Computed values

formula & space group & case & method & result & expt. \\
\hline
Cd2B9N9 & P-1 & - & r²SCAN, from the optical spectrum & Drude plasma energy ħω_p 3.54 eV & - \\
Lu2Sc4SiS5 & Cm & - & r²SCAN & E$_{form}$ -1.92 eV/atom & - \\
monoclinic platinum hafnium oxide PtHfO$_4$ & P2/m, monoclinic & - & r²SCAN, Reuss's bound at 300 K & r2SCAN-calculated K$_{Reuss}$ at room temperature 220.3 GPa & - \\
cubic ordered CdTe$_{0.875}$Se$_{0.125}$ & F$\bar{4}$3m, cubic & - & r²SCAN+rVV10 & highest AO figure of merit for longitudinal acoustic waves 21.00 10⁻¹⁵ s³/kg; Brillouin figure (n⁷p²/ρv)_max 9.9 10⁻⁹ m² s/kg; pressure dependence of the mean index of refraction d⟨n⟩/dP -8.59 10⁻³ per GPa; maximum stress-optic coefficient 47.55 per TPa & - \\
hexagonal strontium nickel germanide SrNi$_2$Ge & P6$_3$/mmc, hexagonal & - & r²SCAN & incompressibility 81 GPa & - \\
cubic ordered ZnSe$_{0.875}$S$_{0.125}$ & F$\bar{4}$3m, cubic & - & r²SCANh & total magnetic moment per atom 0.00 μB/atom & - \\
Be2PdS3 & P42/mmc & - & HSE06 & computed smallest valence-to-conduction band separation at the same k-point 2.55 eV & - \\
triclinic CuCdBe2AlTe5 & P1 & - & HSE06 & computed smallest valence-to-conduction band separation at the same k-point 2.72 eV & - \\
hexagonal strontium silicide SrSi$_2$ & P6$_3$/mmc, hexagonal & - & r²SCAN & volumetric mass density 3.44 g/cm3; formation energy with respect to competing phases 38 meV atom⁻¹; cohesive energy E$_c$ 4.10 eV/atom; density of states at the Fermi level 0.28 per eV per atom & SrSi2 (cubic, P4332): density = 3.35 g/cm³ \\
monoclinic Cu$_3$GaHgSiTe$_8$Zn$_2$ & P2, monoclinic & - & AMSET without the carriers' screening of phonons (r²SCAN's bands fitted to HSE06's, with spin-orbit coupling) & hole mobility at 600 K (AMSET) 56 cm2/V·s; p-type PF_max (AMSET, 600 K) 19.3 μW/(cm K²); Seebeck coefficient calculated with AMSET at 600 K and a hole concentration of 10¹⁹ cm⁻³ 361 uV/K; figure of merit zT at 600 K and optimal hole doping, using an assumed value of κ$_l$ 0.77; AMSET hole mobility along the second-best axis at 600 K 57 cm2/V·s; 1/τ$_{POP}$ (holes, pure crystal, 600 K) 57.3 per ps & - \\
SrPb4Se5 & I4/m & - & HSE06 & computed smallest valence-to-conduction band separation at the same k-point 1.54 eV & - \\
monoclinic strontium bismuth oxide SrBi$_2$O$_4$ & C2/m, monoclinic & gap: HSE06, wavelength: 193, period: 100, width: 30, height: 150 & Meep, on r²SCAN with the gap of HSE06 & extinction ratio of the wire grid at 193 nm 35.0 dB; optical transmission through the wire-grid polarizer (WGP) at 193 nm 30 % & - \\
rhombohedral AsGaO$_2$SiY$_2$Zn & R3m, rhombohedral & - & QSGW with the vertex & QP energy gap at the vertex-corrected QSGW level 1.02 eV; E$_g$^dir (QSGW + vertex) 1.13 eV & - \\
orthorhombic CrGaN$_{11}$OSn$_3$Zn$_7$ & Pmn2$_1$, orthorhombic & - & MS2 & volume 12.4 A^3/atom & - \\
monoclinic ordered Sr$_{0.75}$Ca$_{0.25}$B$_2$O$_4$(001) surface & P2, monoclinic & alternate slab termination & r²SCAN & surface energy γ 0.75 J m-2 & - \\
trigonal Cl$_2$NiPtS$_2$ & P$\bar{3}$m1, trigonal & - & r²SCAN+rVV10 & volumetric mass density 5.44 g/cm3; formation energy with respect to competing phases 9 meV atom⁻¹; cohesive energy E$_c$ 4.08 eV/atom & - \\
Y5TaMo2O16 & P2/c & - & HSE06 & computed E$_{gap}$ 2.88 eV & - \\
(NO)(B2F7) & P1 & (1-10) surface & r²SCAN+rVV10 & surface energy γ 0.20 J m-2 & - \\
Na3Li29Cu10Al22 & I-43m & - & r²SCAN, from the optical spectrum & Drude plasma energy ħω_p 4.47 eV & - \\
SbAsTe2S & R3m & - & HSE06 with spin-orbit coupling & HSE06 Rashba fraction of the VBM spin texture 100 % & - \\
LiGe3N4 & Pca21 & - & r²SCAN+rVV10 & incompressibility 131 GPa & - \\
Tl3NbSe4 & I-43m & - & r²SCAN+rVV10 & volumetric mass density 6.99 g/cm3; formation energy with respect to competing phases -43 meV atom⁻¹; cohesive energy E$_c$ 3.76 eV/atom & - \\
tetragonal intermetallic Nb$_{17}$ReZn$_2$In$_4$ & P$\bar{4}$m2, tetragonal & - & a learned potential, on a structure that the potential relaxed and DFT didn't & MLIP-relaxed volume (no DFT relaxation) 17.80 A^3/atom; E$_f$ (MLIP energy and geometry, not DFT-relaxed) -0.026 eV/atom; ΔE$_{MLIP}$ vs. competing phases (MLIP-relaxed, not DFT-relaxed) 91 meV atom⁻¹ & - \\
scheelite-type RbTcO4 & I41/a & temperature: 900, bands: hse06, carriers: electrons, doping: 19 & strained cells' levels (r²SCAN, without spin-orbit coupling) & electron DP constant 0.8 eV & - \\